titanium diphosphide in Pnma, No. 62 by derived from the RPA on formation and cohesion (on PBEsol's orbitals) -> RPA-calculated compound formation energy ΔE_f per P -1.26 eV
manganese tetraphosphide in Cc, No. 9 by derived from the RPA on formation and cohesion (on PBEsol's orbitals) -> RPA-calculated compound formation energy ΔE_f per P -0.48 eV
ScP2 in P2_1/c, No. 14 by derived from the RPA on formation and cohesion (on PBEsol's orbitals) -> RPA-calculated compound formation energy ΔE_f per P -1.52 eV